formula; space group; functional; density of states within about 0.4 eV of the Fermi energy [states/eV per atom]
rhombohedral TiTaC; R3m, rhombohedral; r²SCAN+rVV10; 0.591